Calculated properties

1. thermal ALD of ZrSi2 on Si-terminated ZrSi2(021) (axes c < a < b) from Zr(CH3O)(MeCp)2(CH3), then SiHCl3, then H2, doses: 10 Pa for 2 s then 100 Pa for 10 s then 100 Pa for 10 s, with 5 s purges: a mean-field microkinetic model on RPBE//rev-vdW-DF2 (worse than guessing on published processes) (remark: this model missed its lab check; the model has no sink for the precursor's carbon, so any that stays limits growth; some by-products' volatility is assumed; saturation is unsure, as dense layers rebuild the surface; no growth of ZrSi2; that may be false, as this functional puts deposition too far uphill) net Si loading per cycle at T = 100 °C 0.00 atoms/nm², net Zr loading per cycle at T = 100 °C 0.00 atoms/nm², net Si loading per cycle at T = 200 °C 0.00 atoms/nm², net Zr loading per cycle at T = 200 °C 0.00 atoms/nm²
2. three-step thermal ALD of WSi2 with WCl5, SiH4 and H2 pulses, in that order, on Si-terminated tetragonal WSi2(112), doses: 10 Pa for 2 s then 100 Pa for 10 s then 100 Pa for 10 s, with 5 s purges: a mean-field microkinetic model on optB88-vdW//rev-vdW-DF2 (worse than guessing on published processes) (remark: this model missed its lab check; some by-products' volatility is assumed; saturation is unsure, as dense layers rebuild the surface; no growth of WSi2; that may be false, as this functional puts deposition too far uphill; the amount may depend on the film's assumed reach) net Si loading per cycle at T = 300 °C 0.0066 atoms/nm²
3. thermal ALD of Ti5Si3 on Si/Ti-terminated Ti5Si3(0001) from Ti(N(CH3)2)2Cl2, then SiH4, doses: 10 Pa for 2 s then 100 Pa for 10 s, with 5 s purges: a mean-field microkinetic model on optB88-vdW//rev-vdW-DF2 (worse than guessing on published processes) (remark: this model missed its lab check; growth from the precursor alone may be false; the model has no sink for the precursor's carbon, so any that stays limits growth; no growth of Ti5Si3, with solid SiC favoured; that may be false, as this functional puts deposition too far uphill; not yet steady) net Si loading per cycle at T = 300 °C 0.052 atoms/nm², net Ti loading per cycle at T = 300 °C 0.026 atoms/nm²
4. TiSi2 thermal ALD with sequential TiF4 and SiH3N(CH3)2 pulses on Si-terminated C54-type TiSi2(111), doses: 10 Pa for 2 s then 100 Pa for 10 s, with 5 s purges: a mean-field microkinetic model on r2SCAN+rVV10//rev-vdW-DF2 (worse than guessing on published processes) (remark: this model missed its lab check; some by-products' volatility is assumed; saturation is unsure, as dense layers rebuild the surface; no growth of TiSi2, with solid SiC favoured; that may be false, as this functional puts deposition too far uphill; the outcome rests on a by-product's vapour pressure, which is very unsure) net Si loading per cycle at T = 400 °C 0.018 atoms/nm², net Ti loading per cycle at T = 400 °C 0.0088 atoms/nm²